DFT results

r²SCAN+rVV10 run on adsorbed In 2-mer on clean rutile-type TiO2(110), lowest flat-lying form (remark: depends on the slab's thickness) finished: shortest In-In distance within the cluster = 3.86 Å, shortest distance to a surface O atom = 2.31 Å, net Bader charge on the cluster = 1.55 e, net Hirshfeld spin moment on the cluster = 0.0 μB, adhesion energy against the free cluster frozen in this shape (positive if bound) = 4.10 eV